Simulation summary

DSH+SOC gives YInO₃ (Pnma) a calculated Eg^dir of 5.422 eV.